Computed values

monoclinic GaLiSi2O6 (space group C2/c, #15), substitutional Bi impurity at the Si site (Bi_Si), 1/8 substitution / r2SCAN meta-GGA / net spin moment of the cell 1 μB / largest spin moment on one atom 0.254 μB
monoclinic pentavanadium octasulfide (space group C2/m, #12), substitutional B impurity at the S site (B_S) (site 2 of 3), 1/16 substitution / DFT-LDA (remark: doubtful: the moment doesn't fit the electron count, so bands are partly filled on this k-mesh) / net spin moment of the cell 5.436 μB / largest spin moment on one atom 1.718 μB
monoclinic ZnSr2BaF8 (space group P2/m, #10), neutral Sr vacancy (V_Sr), periodic cell with 36 atoms / DFT (PBEsol) / net spin moment of the cell 2 μB / largest spin moment on one atom 0.142 μB
rhombohedral AuCrF6 (space group R-3, #148), substitutional Cd impurity at the Cr site (Cd_Cr), 1/4 substitution / r2SCAN meta-GGA / net spin moment of the cell 6 μB / largest spin moment on one atom 1.879 μB
β-MoSi2 (space group P6222), Mn substituting for Si, 1 in 18 / WC (remark: doubtful: the moment doesn't fit the electron count, so bands are partly filled on this k-mesh) / net spin moment of the cell 3.646 μB / largest spin moment on one atom 3.054 μB
B-type scandium(III) oxide (space group C2/m, #12), substitutional vanadium impurity at the Sc site (site 3 of 3), 1/12 substitution / vdW-DF-cx / net spin moment of the cell 2 μB / largest spin moment on one atom 1.709 μB
hexagonal Ta2Ba4O9 (space group P6_3/m, #176), substitutional Cs impurity at the Ba site (Cs_Ba) (site 2 of 3), 1/8 substitution / DFT (PBEsol) / net spin moment of the cell 1 μB / largest spin moment on one atom 0.100 μB
Rb3NbSe3Te (space group R3m), neutral Nb-on-Te antisite, 32-atom cell / DFT (PBEsol) / net spin moment of the cell 5 μB / largest spin moment on one atom 2.530 μB